At the r2SCAN level, YLaO4 [P1] (under biaxial strain of +4.5% in the (010) plane) shows a strain-induced change in total energy of 30.21 meV per atom and a mean in-plane stress σ∥ (positive = tensile) of 6.846 GPa.

At the LDA level, ZrAg3KSe4 [P-43m] (uniaxial ε_[110] = +1.6%, ε⊥ = 0) shows a strain-induced change in total energy of 1.007 meV per atom and a uniaxial stress σ (positive in tension) of 0.722 GPa.

At the r2SCAN level, Ga2InP3 [I-4m2] (under biaxial strain of -1.2% in the (001) plane) shows a strain-induced change in total energy of 2.703 meV per atom and a mean in-plane stress σ∥ (positive = tensile) of -1.594 GPa.

According to WC, BaCO3 [R3m] (under biaxial strain of -0.5% in the (0001) plane) has a strain-induced change in total energy of 0.234 meV per atom and a mean in-plane stress σ∥ (positive = tensile) of -0.517 GPa.

At the MACE-MPA-0 (machine-learned potential) level, MoVTi2N2 [Imm2] (uniaxial ε_[001] = -3%, ε⊥ = 0) shows a strain-induced change in total energy of 7.284 meV per atom and a uniaxial stress σ (positive in tension) of -6.606 GPa.

At the LDA level, TlPbCsCl6 [P312] (under biaxial strain of -1% in the (11-20) plane) (remark: doubtful: it relaxed to a cell whose proportions differ from the given one's by over 8%) shows a strain-induced change in total energy of 0.079 meV per atom and a mean in-plane stress σ∥ (positive = tensile) of -0.033 GPa.

According to PET-OMAD-S (machine-learned potential), Au4Ti [I4/m] (+2.4% biaxial strain in (110), no Poisson relaxation) has a strain-induced change in total energy of 19.84 meV per atom and a mean in-plane stress σ∥ (positive = tensile) of 7.529 GPa.

According to r2SCAN, NaAgCdGeSe4 [I-4] (+1% uniaxial strain along [100], other dimensions held) has a strain-induced change in total energy of 0.493 meV per atom and a uniaxial stress σ (positive in tension) of 0.573 GPa.